Task: estimate the GGA-PBEsol result for In2Ga2P3As (space group Cm).
Answer: atomic volume 23.3 Å^3/atom

Q: What does r2SCAN meta-GGA give for Na4Br3Cl (space group Pm-3m) (+1% biaxial strain in the (001) plane)?
A: The atomic volume is 25.5 Å^3/atom.